Relaxed structures from a DFT study of these cases:
- a regular Si-Si bond with added N near the interface of Si4O5N2 on Si(001)
- a regular Si-Si bond near the interface of Si4O5N2 on Si(001)

They can include metastable forms and reference structures, such as a clean host or a free molecule. Learned potentials proposed many of the starting structures, and made any amorphous part.

A periodic cell (H6N23O54Si154, charge +1), relaxed in r2SCAN:
237
Lattice="11.5491 0 0 0 11.5491 0 -0.5436 -0.5228 28.8671" pbc="T T T"
O 10.917 7.305 0.17
O 0.399 11.338 0.297
O 3.31 11.315 0.327
Si 10.305 11.418 0.494
Si 2.198 3.551 0.634
Si 9.302 3.849 0.572
O 5.161 6.022 0.588
Si 4.579 7.532 0.648
Si 4.953 11.256 0.625
Si 5.202 3.284 0.816
Si 9.471 7.445 1.009
Si 2.279 7.573 1.011
Si 1.849 11.338 1.116
Si 9.565 1.785 1.805
O 5.563 8.067 1.834
Si 5.477 5.23 2.032
Si 1.796 5.509 2.014
Si 9.553 9.576 1.958
Si 5.491 1.458 2.129
Si 1.839 1.819 2.217
Si 9.378 5.512 2.234
Si 5.541 9.657 2.281
Si 1.821 9.407 2.371
Si 7.589 1.706 3.258
Si 11.358 1.844 3.403
Si 11.408 5.541 3.422
Si 7.39 5.589 3.421
Si 7.621 9.637 3.388
Si 3.651 5.539 3.5
Si 11.342 9.438 3.506
Si 3.698 1.709 3.619
Si 3.692 9.546 3.73
Si 7.502 3.627 4.733
Si 7.5 7.593 4.703
Si 7.587 -0.083 4.814
Si 11.359 7.479 4.804
Si 11.367 11.429 4.773
Si 3.707 3.663 4.913
Si 11.386 3.683 4.853
Si 3.701 7.491 4.865
Si 3.642 11.428 5.038
Si 9.412 7.507 6.13
Si 5.652 3.634 6.219
Si 1.752 3.654 6.232
Si 9.423 3.675 6.157
Si 1.738 7.507 6.179
Si 5.641 7.525 6.178
Si 1.67 11.409 6.243
Si 5.657 11.394 6.208
Si 9.484 11.419 6.185
Si 5.656 5.593 7.547
Si 9.426 5.602 7.534
Si 1.711 9.447 7.525
Si 5.616 9.45 7.541
Si 9.451 9.452 7.5
Si 1.73 1.748 7.608
Si 5.634 1.718 7.596
Si 9.466 1.765 7.564
Si 1.75 5.6 7.571
Si 3.683 1.708 8.919
Si 7.554 1.705 8.94
Si 3.704 5.595 8.907
Si 7.543 5.592 8.943
Si 11.361 5.596 8.919
Si 3.649 9.462 8.861
Si 7.54 9.451 8.892
Si 11.363 9.452 8.897
Si 11.373 1.74 8.958
Si 3.687 3.636 10.25
Si 3.669 7.56 10.24
Si 7.513 3.633 10.256
Si -0.173 3.658 10.288
Si -0.165 7.551 10.265
Si 7.541 7.551 10.268
Si -0.162 11.344 10.316
Si 3.664 11.335 10.287
Si 7.561 11.329 10.323
Si 5.59 -0.164 11.636
Si 1.776 3.606 11.626
Si 9.425 3.555 11.588
Si 5.595 3.661 11.621
Si 1.759 7.515 11.644
Si 5.593 7.642 11.593
Si 9.473 7.551 11.621
Si 1.768 11.327 11.702
Si 9.495 11.281 11.718
Si 9.425 5.538 12.784
Si 5.52 5.681 12.834
Si 1.746 5.54 12.946
Si 5.553 1.743 13.014
Si 9.418 1.671 13.039
Si 1.736 1.71 13.066
Si 1.842 9.395 13.095
Si 5.699 9.529 13.066
Si 9.548 9.36 13.162
Si 7.495 5.734 14.031
Si 11.276 5.216 14.135
Si 3.677 5.671 14.305
Si -0.218 1.534 14.409
Si 7.464 1.69 14.384
Si 3.663 1.832 14.441
Si 3.8 9.559 14.457
Si 7.605 9.612 14.524
Si -0.006 9.177 14.556
Si 7.268 3.83 15.281
Si 7.555 7.525 15.557
Si -0.138 6.899 15.659
Si 3.964 7.581 15.742
Si 3.747 -0.065 15.836
Si 11.147 3.431 15.763
Si 3.557 3.831 15.766
Si -0.16 11.17 15.849
Si 7.629 -0.031 16.076
Si 8.988 3.826 16.753
Si 5.581 4.434 16.812
N 1.097 6.038 16.772
Si 9.436 7.026 16.821
Si 1.494 4.284 16.918
Si 1.746 0.183 17.043
H 1.689 1.682 16.977
Si 5.869 6.77 16.971
Si 2.046 7.392 16.974
Si 5.582 -0.042 17.338
Si 9.683 -0.066 17.485
N 9.195 5.379 17.455
O 8.261 2.711 17.775
O 1.459 8.367 18.099
O 5.328 10.125 18.25
N 5.634 1.356 18.433
O 6.021 3.963 18.354
N 9.74 7.606 18.443
O 10.237 1.117 18.514
O 1.838 3.837 18.472
O 6.299 6.995 18.527
O 9.454 10.22 18.477
Si 6.873 2.603 18.623
Si 9.629 5.969 18.982
Si 1.823 0.042 19.388
Si 9.368 8.933 19.449
O 11.049 5.388 19.476
N 3.538 -0.05 19.639
Si 4.412 9.997 19.614
Si 1.773 8.551 19.707
O 3.397 8.723 19.676
Si 4.514 1.376 19.788
N 1.011 1.581 19.926
Si 7.11 7.089 19.941
Si 10.832 1.382 20.026
Si 1.889 3.136 19.965
O 7.372 2.361 20.129
N 7.781 8.689 20.053
N 1.156 10.119 20.121
N 8.432 5.932 20.168
N 3.458 2.61 20.502
O 1.263 7.177 20.481
O 7.529 -0.251 20.831
Si 0.402 5.752 20.776
O 10.364 9.077 20.774
O 10.562 0.072 20.927
O 10.096 2.561 20.868
O 1.345 4.393 20.933
O 5.405 9.763 20.862
H 6.084 6.877 20.96
Si 7.012 9.789 21.11
Si -0.154 10.277 21.227
N 5.323 1.231 21.346
Si 7.011 1.235 21.262
Si 9.007 5.684 21.769
N 10.751 5.933 22.025
H 2.799 0.673 22.06
Si 3.833 1.711 22.059
Si 9.241 2.704 22.272
O 8.634 4.197 22.271
O 7.966 1.706 22.475
O 8.094 6.752 22.566
O 7.327 9.323 22.639
O 0.472 10.439 22.716
Si 7.232 7.864 23.348
O 5.645 7.473 23.374
O 10.196 2.433 23.535
O 3.938 2.103 23.638
H 1.248 4.746 23.743
Si 10.973 6.206 23.724
O 10.816 7.788 24.076
Si 1.004 10.938 24.198
O 2.524 -0.032 24.342
H 7.088 4.4 24.337
N 0.868 5.495 24.308
O 3.229 8.121 24.339
O 9.651 5.578 24.449
O 0.079 0.607 24.701
Si 4.708 7.539 24.695
Si 3.585 1.076 24.903
N 7.842 7.778 24.942
Si 10.479 1.704 24.951
N 0.886 9.522 25.141
N 7.117 4.979 25.165
Si 8.39 6.112 25.325
O 4.917 0.304 25.41
O 4.605 6.048 25.365
Si 10.911 8.793 25.355
O 9.794 9.952 25.427
Si 2.201 8.533 25.549
O 9.194 0.953 25.592
N 5.38 8.638 25.834
O 10.952 2.852 25.97
Si 1.355 5.578 25.968
N 7.271 10.573 26.027
O 3.027 1.98 26.122
Si 7.06 8.854 26.058
Si 5.737 5.166 26.162
O 1.811 7.108 26.216
Si 8.897 11.046 26.239
O 2.485 4.499 26.396
Si 5.928 -0.058 26.649
O 10.879 7.947 26.729
O 2.964 9.409 26.66
N 5.103 3.693 26.788
N 8.876 6.175 26.949
Si 3.407 3.309 27.008
N 0.012 5.287 27.012
Si 4.454 9.12 27.181
O 6.494 1.318 27.293
Si -0.396 3.65 27.352
O 6.296 6.055 27.413
Si 10.464 6.539 27.431
O 7.456 8.399 27.574
O 9.231 11.036 27.831
Si 6.087 2.772 27.92
N 5.102 10.559 27.881
Si 7.628 6.808 27.954
O 0.734 2.842 28.168
O 4.37 7.903 28.225
O 9.914 3.631 28.358
O 7.447 3.458 28.465
H 1.216 7.296 28.524
N 3.197 2.99 28.722

A periodic cell (H6N23O54Si154, net moment 1 μB), relaxed in r2SCAN:
237
Lattice="11.5491 0 0 0 11.5491 0 -0.5436 -0.5228 28.8671" pbc="T T T"
O 10.918 7.313 0.163
O 0.402 11.346 0.291
O 3.313 11.322 0.322
Si 10.307 11.425 0.491
Si 2.2 3.56 0.63
Si 9.305 3.856 0.565
O 5.161 6.03 0.581
Si 4.583 7.541 0.643
Si 4.957 11.265 0.62
Si 5.203 3.292 0.81
Si 9.473 7.454 1.004
Si 2.283 7.581 1.009
Si 1.852 11.347 1.112
Si 9.57 1.793 1.803
O 5.574 8.076 1.821
Si 5.48 5.237 2.026
Si 1.801 5.517 2.012
Si 9.559 9.583 1.957
Si 5.495 1.466 2.123
Si 1.844 1.827 2.213
Si 9.383 5.519 2.228
Si 5.548 9.665 2.276
Si 1.825 9.416 2.368
Si 7.594 1.712 3.256
Si 11.364 1.85 3.401
Si 11.413 5.547 3.42
Si 7.395 5.594 3.416
Si 7.626 9.643 3.387
Si 3.658 5.545 3.497
Si 11.348 9.444 3.505
Si 3.703 1.716 3.616
Si 3.699 9.551 3.726
Si 7.508 3.634 4.732
Si 7.507 7.597 4.702
Si 7.593 -0.077 4.814
Si 11.366 7.484 4.803
Si 11.375 11.435 4.773
Si 3.713 3.669 4.911
Si 11.392 3.689 4.852
Si 3.708 7.497 4.863
Si 3.65 11.434 5.035
Si 9.42 7.511 6.13
Si 5.658 3.64 6.218
Si 1.76 3.66 6.232
Si 9.43 3.68 6.157
Si 1.746 7.512 6.178
Si 5.648 7.529 6.178
Si 1.68 11.413 6.242
Si 5.664 11.401 6.209
Si 9.491 11.424 6.185
Si 5.663 5.599 7.549
Si 9.435 5.607 7.535
Si 1.721 9.452 7.526
Si 5.624 9.455 7.54
Si 9.46 9.456 7.502
Si 5.641 1.725 7.596
Si 1.741 1.753 7.607
Si 9.476 1.771 7.565
Si 1.759 5.605 7.572
Si 3.692 1.713 8.923
Si 7.562 1.711 8.939
Si 3.712 5.6 8.912
Si 7.551 5.598 8.944
Si 11.371 5.602 8.922
Si 3.658 9.464 8.864
Si 7.548 9.455 8.892
Si 11.373 9.456 8.899
Si -0.164 1.744 8.957
Si 3.677 7.564 10.248
Si 3.696 3.641 10.256
Si 7.524 3.638 10.258
Si -0.158 3.661 10.289
Si -0.153 7.556 10.269
Si 7.548 7.556 10.27
Si 3.675 11.339 10.29
Si 7.572 11.334 10.32
Si -0.148 11.35 10.316
Si 5.604 -0.167 11.637
Si 1.786 3.617 11.637
Si 9.439 3.562 11.587
Si 5.607 3.668 11.625
Si 5.602 7.644 11.6
Si 9.481 7.563 11.62
Si 1.767 7.518 11.655
Si 1.78 11.325 11.707
Si 9.504 11.282 11.711
Si 9.443 5.546 12.776
Si 5.522 5.684 12.845
Si 5.565 1.742 13.011
Si 9.431 1.672 13.03
Si 1.753 5.545 12.966
Si 1.75 1.711 13.066
Si 1.846 9.4 13.107
Si 5.699 9.53 13.075
Si 9.573 9.374 13.161
Si 7.513 5.739 14.019
Si 11.276 5.26 14.156
Si 3.688 5.693 14.327
Si -0.208 1.535 14.405
Si 7.477 1.694 14.379
Si 3.679 1.833 14.443
Si 3.804 9.526 14.472
Si 7.622 9.606 14.512
Si -0.003 9.147 14.569
Si 7.283 3.836 15.273
Si 7.617 7.521 15.549
Si 11.159 3.439 15.741
Si -0.043 6.926 15.696
Si 3.754 -0.076 15.823
Si 3.573 3.831 15.767
Si 3.943 7.577 15.794
Si -0.151 11.164 15.832
Si 7.635 -0.034 16.067
Si 9.008 3.832 16.74
N 1.142 6.038 16.737
Si 5.6 4.46 16.8
Si 9.505 7.024 16.796
Si 1.498 4.299 16.897
Si 5.892 6.801 16.917
Si 1.752 0.181 17.027
H 1.696 1.679 16.965
Si 5.582 -0.04 17.332
N 9.221 5.381 17.445
Si 2.345 7.063 17.395
Si 9.696 -0.061 17.47
O 8.273 2.717 17.765
O 1.489 8.284 18.119
O 6.037 3.978 18.343
O 5.327 10.139 18.262
N 5.638 1.367 18.423
N 9.742 7.613 18.435
O 10.241 1.12 18.51
O 1.809 3.82 18.457
O 6.309 7.017 18.492
O 9.462 10.231 18.47
Si 6.881 2.615 18.605
Si 9.632 5.981 18.969
Si 1.822 0.047 19.372
Si 9.372 8.939 19.433
O 11.053 5.41 19.48
N 3.536 -0.032 19.639
Si 4.411 10.014 19.627
Si 1.77 8.55 19.704
O 3.395 8.752 19.738
Si 4.514 1.393 19.771
N 1.011 1.584 19.926
Si 1.882 3.145 19.949
Si 7.107 7.103 19.903
Si 10.835 1.387 20.019
N 7.783 8.701 20.041
O 7.379 2.37 20.115
N 1.145 10.129 20.101
N 8.431 5.944 20.155
N 3.455 2.624 20.492
O 1.256 7.2 20.542
O 7.539 -0.238 20.828
Si 0.407 5.769 20.778
O 10.355 9.088 20.771
O 10.559 0.085 20.934
O 10.099 2.569 20.863
O 1.344 4.401 20.93
H 6.088 6.891 20.931
O 5.415 9.791 20.872
Si 7.022 9.8 21.098
Si 7.012 1.247 21.247
Si -0.155 10.285 21.209
N 5.325 1.25 21.335
Si 9.002 5.691 21.75
Si 3.832 1.726 22.04
N 10.744 5.933 22.025
H 2.799 0.686 22.055
Si 9.237 2.713 22.258
O 8.629 4.205 22.264
O 7.962 1.718 22.467
O 8.095 6.747 22.572
O 7.339 9.329 22.63
O 0.474 10.44 22.704
Si 7.235 7.872 23.335
O 5.647 7.485 23.368
O 10.187 2.445 23.531
O 3.938 2.112 23.627
H 1.279 4.79 23.716
Si 10.966 6.21 23.715
O 10.808 7.793 24.073
Si 1.002 10.943 24.18
O 2.521 -0.023 24.337
H 7.087 4.418 24.327
N 0.865 5.503 24.303
O 3.229 8.129 24.334
O 9.656 5.581 24.459
O 0.075 0.611 24.686
Si 4.71 7.551 24.686
Si 3.585 1.087 24.888
Si 10.479 1.712 24.939
N 7.839 7.788 24.935
N 0.884 9.53 25.133
N 7.117 4.987 25.161
Si 8.39 6.123 25.318
Si 10.911 8.799 25.347
O 4.915 0.313 25.402
O 4.607 6.06 25.36
O 9.793 9.959 25.426
Si 2.2 8.542 25.541
O 9.197 0.962 25.591
N 5.379 8.65 25.827
O 10.96 2.854 25.962
Si 1.354 5.587 25.959
Si 7.059 8.864 26.049
N 7.271 10.584 26.022
O 3.03 1.99 26.112
Si 5.738 5.177 26.156
O 1.812 7.116 26.212
Si 8.898 11.055 26.236
O 2.485 4.51 26.39
Si 5.926 -0.049 26.64
O 10.881 7.957 26.724
O 2.962 9.417 26.654
N 5.103 3.704 26.783
N 8.874 6.188 26.944
Si 3.408 3.318 27
N 0.011 5.295 27.004
Si 4.453 9.13 27.174
O 6.491 1.328 27.285
Si -0.395 3.657 27.342
O 6.296 6.064 27.41
Si 10.463 6.548 27.424
O 7.452 8.411 27.567
O 9.231 11.043 27.828
Si 6.086 2.781 27.914
Si 7.628 6.82 27.95
N 5.101 10.569 27.874
O 0.733 2.853 28.165
O 4.368 7.911 28.217
O 9.911 3.636 28.343
O 7.447 3.464 28.462
H 1.224 7.301 28.519
N 3.198 2.998 28.714

A periodic cell (H6N23O54Si154, net moment 1 μB), relaxed in r2SCAN:
237
Lattice="11.5491 0 0 0 11.5491 0 -0.5436 -0.5228 28.8671" pbc="T T T"
O 10.918 7.312 0.167
O 3.31 11.326 0.319
O 0.399 11.351 0.29
Si 10.304 11.428 0.488
Si 2.204 3.558 0.632
Si 9.304 3.856 0.577
O 5.158 6.027 0.585
Si 4.578 7.537 0.645
Si 4.953 11.259 0.621
Si 5.208 3.289 0.816
Si 9.471 7.455 1.005
Si 2.277 7.585 1.006
Si 1.85 11.35 1.111
Si 9.565 1.794 1.806
O 5.56 8.074 1.83
Si 5.474 5.238 2.031
Si 1.792 5.521 2.008
Si 9.552 9.587 1.954
Si 5.491 1.462 2.127
Si 1.84 1.829 2.216
Si 9.372 5.524 2.233
Si 5.538 9.665 2.28
Si 1.82 9.42 2.367
Si 7.587 1.718 3.259
Si 11.358 1.855 3.403
Si 7.386 5.604 3.421
Si 11.404 5.551 3.42
Si 7.617 9.651 3.386
Si 3.646 5.556 3.494
Si 11.341 9.449 3.502
Si 3.698 1.723 3.618
Si 3.689 9.562 3.729
Si 7.495 3.644 4.733
Si 7.497 7.608 4.704
Si 7.584 -0.07 4.815
Si 11.358 7.491 4.801
Si 11.369 11.44 4.77
Si 3.695 3.682 4.905
Si 11.376 3.695 4.855
Si 3.698 7.508 4.864
Si 3.642 11.444 5.039
Si 9.411 7.517 6.128
Si 1.744 3.673 6.231
Si 5.637 3.667 6.208
Si 9.412 3.683 6.164
Si 1.736 7.524 6.177
Si 5.638 7.551 6.18
Si 1.67 11.425 6.244
Si 5.655 11.421 6.215
Si 9.485 11.427 6.181
Si 5.646 5.62 7.546
Si 9.42 5.616 7.536
Si 1.714 9.464 7.525
Si 5.618 9.476 7.547
Si 9.455 9.462 7.498
Si 1.72 1.768 7.606
Si 5.615 1.762 7.585
Si 9.454 1.766 7.567
Si 1.744 5.618 7.571
Si 3.671 1.739 8.919
Si 7.527 1.73 8.929
Si 3.696 5.622 8.911
Si 7.532 5.615 8.943
Si 11.356 5.617 8.922
Si 3.649 9.484 8.867
Si 7.548 9.474 8.893
Si 11.366 9.467 8.896
Si 11.365 1.76 8.958
Si -0.176 -0.185 10.309
Si 3.648 -0.184 10.284
Si 7.501 -0.188 10.313
Si -0.169 3.68 10.291
Si 3.683 3.665 10.256
Si 7.541 3.653 10.251
Si -0.166 7.571 10.271
Si 3.659 7.584 10.252
Si 7.536 7.574 10.27
Si 1.772 3.647 11.641
Si 5.62 3.619 11.589
Si 9.444 3.65 11.614
Si 5.586 7.631 11.6
Si 9.466 7.613 11.62
Si 1.758 -0.196 11.697
Si 9.439 -0.135 11.656
Si 1.752 7.542 11.663
Si 5.54 11.303 11.675
Si 5.611 5.633 12.775
Si 9.517 5.625 12.839
Si 5.596 1.689 12.983
Si 1.787 5.574 12.979
Si 9.38 9.525 13.037
Si 1.759 1.738 13.059
Si 9.478 1.77 13.053
Si 1.773 9.435 13.102
Si 5.517 9.434 13.175
Si 7.545 5.765 14.029
Si 3.801 5.499 14.22
Si -0.185 5.503 14.272
Si -0.23 9.537 14.345
Si 3.717 1.656 14.394
Si 7.507 1.7 14.356
Si -0.151 1.792 14.465
Si 7.5 9.619 14.51
Si 3.591 9.249 14.663
Si 7.437 3.833 15.255
Si 11.19 7.5 15.438
Si 7.411 7.543 15.574
Si 3.808 3.632 15.665
Si -0.184 -0.165 15.813
Si 3.721 -0.222 15.84
Si -0.137 3.723 15.88
Si 7.621 -0.018 16.047
Si 3.668 7.055 15.964
Si 9.151 3.874 16.746
Si 5.744 4.393 16.771
Si 9.338 7.116 16.766
N 2.381 6.159 16.877
Si 1.754 0.194 17.039
H 1.796 1.695 17.007
Si 2.011 4.397 16.951
Si 5.762 6.729 16.985
Si 0.939 7.02 17.221
Si 5.591 -0.048 17.311
N 9.225 5.458 17.408
Si 9.684 0.002 17.476
O 8.372 2.755 17.753
O 1.222 8.316 18.175
O 5.39 10.123 18.239
O 6.118 3.937 18.339
N 5.693 1.351 18.411
N 9.716 7.667 18.403
O 10.273 1.151 18.529
O 2.108 3.83 18.499
O 6.277 6.959 18.528
O 9.447 10.279 18.459
Si 6.974 2.581 18.585
Si 9.662 6.034 18.936
Si 1.86 0.047 19.383
Si 9.36 8.983 19.421
O 11.079 5.453 19.468
N 3.583 -0.035 19.602
O 3.38 8.741 19.55
Si 4.424 9.989 19.562
Si 1.761 8.544 19.686
Si 4.579 1.376 19.775
N 1.071 1.607 19.92
Si 7.124 7.078 19.908
Si 10.893 1.419 20.024
Si 1.983 3.143 19.976
N 7.781 8.686 20.03
O 7.476 2.296 20.085
N 8.472 5.947 20.136
N 1.208 10.14 20.154
N 3.526 2.592 20.547
O 1.306 7.188 20.554
O 10.37 9.121 20.741
O 7.566 -0.295 20.834
Si 0.437 5.766 20.782
O 5.39 9.739 20.837
O 10.61 0.114 20.932
O 10.17 2.601 20.876
O 1.37 4.395 20.914
H 6.13 6.864 20.96
Si 6.997 9.762 21.091
Si 7.081 1.204 21.237
Si -0.13 10.3 21.213
N 5.398 1.216 21.333
Si 9.028 5.681 21.735
N 10.768 5.92 22.024
H 2.911 0.592 22.059
Si 3.905 1.67 22.055
O 8.645 4.196 22.248
Si 9.283 2.715 22.256
O 8.032 1.687 22.45
O 8.114 6.731 22.563
O 7.304 9.294 22.624
O 0.455 10.44 22.727
Si 7.233 7.837 23.331
O 5.649 7.436 23.374
O 10.218 2.459 23.543
O 3.974 2.079 23.635
H 1.266 4.752 23.739
Si 10.978 6.196 23.718
O 10.82 7.779 24.077
Si 1.001 10.939 24.196
O 2.521 -0.031 24.346
H 7.09 4.404 24.33
N 0.875 5.49 24.31
O 3.235 8.113 24.337
O 9.664 5.567 24.456
O 0.083 0.61 24.714
Si 4.713 7.528 24.691
Si 3.594 1.069 24.898
Si 10.482 1.71 24.949
N 7.846 7.77 24.929
N 0.89 9.52 25.142
N 7.123 4.974 25.164
Si 8.399 6.108 25.319
Si 10.916 8.788 25.349
O 4.918 0.288 25.414
O 4.607 6.042 25.374
O 9.798 9.949 25.424
Si 2.207 8.532 25.545
O 9.192 0.952 25.575
N 5.386 8.633 25.825
O 10.939 2.849 25.985
Si 1.361 5.577 25.967
Si 7.067 8.849 26.042
N 7.276 10.57 26.02
O 3.039 1.981 26.114
Si 5.745 5.162 26.162
O 1.817 7.107 26.216
Si 8.901 11.047 26.23
O 2.49 4.498 26.395
Si 5.934 -0.065 26.648
O 10.883 7.948 26.727
O 2.972 9.408 26.654
N 5.11 3.689 26.787
N 8.882 6.175 26.945
Si 3.414 3.308 27.005
N 0.019 5.289 27.014
Si 4.462 9.116 27.174
O 6.495 1.313 27.293
Si -0.392 3.655 27.359
O 6.303 6.05 27.414
Si 10.468 6.541 27.429
O 7.461 8.399 27.559
O 9.234 -0.502 27.822
Si 6.094 2.769 27.919
Si 7.635 6.81 27.948
N 5.109 10.553 27.88
O 0.742 2.844 28.166
O 4.375 7.898 28.216
O 9.928 3.649 28.378
O 7.46 3.452 28.452
H 1.217 7.313 28.518
N 3.204 2.992 28.718

A periodic cell (H6N23O54Si154, net moment 1 μB), relaxed in r2SCAN:
237
Lattice="11.5491 0 0 0 11.5491 0 -0.5436 -0.5228 28.8671" pbc="T T T"
O 10.92 7.285 0.159
O 3.313 11.341 0.32
O 0.407 11.368 0.299
Si 9.306 3.842 0.546
Si 10.312 11.422 0.506
O 5.156 6.035 0.588
Si 4.955 11.262 0.622
Si 2.201 3.573 0.669
Si 4.58 7.546 0.651
Si 5.195 3.291 0.827
Si 9.478 7.455 1
Si 2.28 7.603 1.007
Si 1.857 11.369 1.118
Si 9.571 1.8 1.805
O 5.56 8.083 1.838
Si 5.481 5.247 2.032
Si 1.803 5.546 2.022
Si 9.566 9.587 1.959
Si 5.495 1.467 2.134
Si 1.85 1.841 2.237
Si 9.396 5.519 2.212
Si 5.544 9.675 2.282
Si 1.829 9.438 2.372
Si 7.594 1.738 3.257
Si 11.363 1.881 3.405
Si 7.406 5.617 3.403
Si 11.414 5.581 3.422
Si 7.628 9.668 3.383
Si 3.66 5.58 3.501
Si 11.352 9.473 3.51
Si 3.71 1.741 3.631
Si 3.698 9.585 3.734
Si 7.508 3.669 4.726
Si 7.511 7.625 4.694
Si 11.378 -0.078 4.77
Si 7.595 -0.048 4.81
Si 11.364 7.52 4.81
Si 3.71 3.707 4.909
Si 11.391 3.726 4.851
Si 3.706 7.533 4.868
Si 3.652 -0.084 5.048
Si 9.416 7.564 6.133
Si 1.677 -0.087 6.247
Si 5.67 -0.101 6.214
Si 9.495 -0.074 6.176
Si 1.757 3.709 6.23
Si 5.655 3.696 6.207
Si 9.428 3.731 6.151
Si 1.744 7.559 6.183
Si 5.65 7.576 6.173
Si 5.66 5.65 7.543
Si 9.431 5.659 7.532
Si 1.716 9.504 7.529
Si 5.625 9.503 7.539
Si 9.461 9.521 7.498
Si 1.738 1.81 7.605
Si 5.638 1.792 7.583
Si 9.476 1.825 7.553
Si 1.755 5.654 7.573
Si 3.693 1.785 8.913
Si 7.558 1.796 8.917
Si 3.711 5.663 8.909
Si 7.545 5.663 8.938
Si 11.364 5.665 8.921
Si 3.657 9.529 8.862
Si 7.55 9.539 8.885
Si 11.368 9.523 8.902
Si -0.169 1.817 8.95
Si 3.676 7.631 10.242
Si 7.571 7.634 10.242
Si -0.167 -0.116 10.308
Si 3.664 -0.133 10.279
Si 7.515 -0.109 10.3
Si -0.162 3.731 10.291
Si 3.699 3.709 10.255
Si 7.543 3.708 10.257
Si -0.157 7.622 10.267
Si 1.785 3.702 11.633
Si 5.623 3.732 11.61
Si 9.447 3.662 11.612
Si 9.481 7.62 11.624
Si 5.629 7.759 11.551
Si 1.772 -0.12 11.69
Si 5.562 -0.052 11.664
Si 9.444 -0.145 11.652
Si 1.765 7.595 11.651
Si 5.651 5.784 12.743
Si 9.531 5.624 12.847
Si 9.387 1.755 13.024
Si 1.803 5.625 12.97
Si 1.729 1.81 13.073
Si 5.49 1.863 13.075
Si 1.821 9.506 13.068
Si 9.474 9.512 13.059
Si 5.666 9.617 13.068
Si 7.564 5.811 14.038
Si 3.843 5.873 14.174
Si -0.173 5.406 14.266
Si -0.244 1.624 14.381
Si 7.441 1.75 14.394
Si -0.133 9.381 14.391
Si 3.767 9.639 14.459
Si 7.59 9.66 14.505
Si 3.576 2.053 14.551
Si 7.247 3.898 15.266
Si -0.044 7.328 15.546
Si 7.63 7.585 15.588
Si 3.93 7.67 15.749
Si -0.197 -0.285 15.803
Si 3.722 0.044 15.816
Si 11.118 3.49 15.761
Si 3.615 4.242 15.802
Si 7.615 -0.001 16.073
Si 8.97 3.838 16.723
N 2.314 5.146 16.657
Si 1.955 6.894 16.707
Si 5.649 4.536 16.845
Si 9.568 7.048 16.785
Si 5.875 6.874 16.931
Si 1.722 0.148 17.034
H 1.62 1.638 17.063
Si 5.56 -0.025 17.315
Si 1.036 4.279 17.404
N 9.273 5.391 17.407
Si 9.678 -0.089 17.489
O 8.25 2.73 17.773
O 1.592 7.564 18.174
O 5.343 10.105 18.182
O 6.036 3.978 18.376
N 9.829 7.566 18.437
N 5.616 1.342 18.459
O 6.283 7.039 18.517
O 9.522 10.158 18.454
O 10.221 1.058 18.567
Si 6.863 2.599 18.631
O 1.775 3.433 18.592
Si 9.673 5.94 18.956
Si 1.832 -0.165 19.368
Si 9.428 8.87 19.433
O 11.056 5.308 19.527
Si 4.44 9.888 19.545
N 3.547 -0.173 19.635
Si 1.856 8.226 19.629
O 3.455 8.595 19.576
Si 4.508 1.265 19.818
Si 7.133 7.064 19.898
N 7.834 8.648 20.022
N 1.181 9.84 19.989
Si 10.833 1.186 20.086
N 1.013 1.313 20.056
O 7.38 2.319 20.131
Si 1.842 2.882 20.117
N 8.451 5.897 20.128
N 3.435 2.446 20.608
O 1.348 6.988 20.643
O 7.567 -0.306 20.798
Si 0.416 5.61 20.845
O 10.401 8.894 20.785
O 5.445 9.675 20.791
O 10.565 -0.168 20.914
O 10.13 2.377 20.937
H 6.131 6.848 20.942
O 1.273 4.185 21.018
Si 7.045 9.733 21.063
Si 7.034 1.168 21.246
Si -0.07 10.067 21.169
N 5.356 1.119 21.36
Si 8.996 5.619 21.734
N 10.73 5.838 22.049
H 2.932 0.43 22.133
Si 3.871 1.552 22.105
O 8.617 4.121 22.205
Si 9.231 2.634 22.285
O 7.966 1.627 22.486
O 8.085 6.667 22.568
O 7.334 9.26 22.601
O 0.62 10.304 22.633
Si 7.229 7.809 23.32
O 5.638 7.434 23.368
O 10.148 2.459 23.591
O 3.928 2.03 23.662
Si 10.946 6.149 23.729
H 1.211 4.685 23.757
O 10.787 7.736 24.07
Si 1.021 10.858 24.136
H 7.067 4.372 24.346
N 0.855 5.456 24.308
O 3.224 8.094 24.338
O 2.514 -0.086 24.398
O 0.038 0.522 24.54
O 9.636 5.521 24.473
Si 4.706 7.519 24.689
Si 3.576 1.028 24.936
Si 10.509 1.651 24.937
N 7.831 7.746 24.924
N 0.873 9.471 25.123
N 7.1 4.951 25.174
Si 8.375 6.082 25.326
Si 10.901 8.744 25.344
O 4.921 0.272 25.426
O 4.596 6.036 25.377
O 9.787 9.907 25.438
Si 2.194 8.496 25.547
O 9.239 0.92 25.627
N 5.377 8.631 25.819
O -0.465 2.746 25.967
Si 1.345 5.542 25.963
Si 7.059 8.837 26.034
N 7.278 10.56 26.024
O 3.029 1.94 26.156
Si 5.725 5.15 26.171
O 1.81 7.068 26.215
Si 8.908 11.012 26.252
O 2.472 4.46 26.388
Si 5.941 -0.073 26.657
O 10.884 7.901 26.717
O 2.953 9.377 26.659
N 5.092 3.676 26.794
N 8.863 6.155 26.95
Si 3.4 3.287 27.02
N -0.001 5.242 27.003
Si 4.453 9.112 27.172
O 6.499 1.308 27.303
Si -0.386 3.596 27.335
O 6.289 6.043 27.417
Si 10.456 6.499 27.423
O 7.453 8.388 27.552
O 9.226 11 27.845
Si 6.075 2.76 27.93
N 5.102 10.549 27.879
Si 7.622 6.803 27.952
O 0.712 2.836 28.232
O 4.386 7.899 28.22
O 9.857 3.552 28.25
O 7.414 3.468 28.496
H 1.211 7.323 28.522
N 3.189 3 28.736
